Compound	Space group	Theory	Shear elastic modulus [GPa]	Young's modulus (Y) [GPa]	Poisson's ratio ν	Density ρ [g/cm3]	Bulk modulus under hydrostatic loading [GPa]	Elastic anisotropy index Aᵁ
SrSn₂As₂	R3̄m, #166	r²SCAN+rVV10	35.5	85.4	0.20	5.73	46.6	1.4
Sr₄RhPd	C2/c, #15	DFT (r2SCAN)	11.4	30.1	0.32	4.67	27.3	2.3